- NbW₂MoS₈ (P6̄m2, no. 187): r2SCAN+D3(BJ) formation energy from the elements -1.1 eV/atom
- Cu₄Al (101̄1) surface (R3̄m, no. 166), 4.5 Å slab: DFT (LDA) work function φ 4.7 eV
- Ba₂ZrSnO₆ (P4/mmm, no. 123), V(O)⁰ (next to 2 Zr), 30-atom simulation cell, with respect to the elemental phases: PBE+rVV10L (remark: doubtful: it includes the strain energy of another functional's geometry) formation enthalpy 6.6 eV
- Sn₂GeSe₆ (P3̄1m, no. 162): PBE+D3(BJ) mean atomic volume 25 A^3/atom
- hcp Ru (P63/mmc), (10-10) surface, 7.1 Å film: DFT (LDA) (remark: doubtful: it includes the strain energy of another functional's geometry) surface formation energy 3.5 J/m2
- ordered In₀.₅Ga₀.₅S₀.₅Se₀.₅ (Cm, no. 8), ultrathin sheet, layer count 1: PBE+D3(BJ) mean distance to the closest neighbouring atom 2.456 angstrom, distance between the outermost atomic planes 5.067 angstrom, unit-cell parameter a 3.797 angstrom, b-axis lattice constant 6.604 angstrom
- Ni₉Al₂Ge (0001) surface (P3̄m1, no. 164), 12.2 Å slab: DFT-PBEsol (remark: doubtful) net magnetization 0.0 Bohr magnetons per atom
- CaF2 (Fm-3m), (111) surface, 12.6 Å film: DFT-PBE CBM depth below vacuum 1.3 eV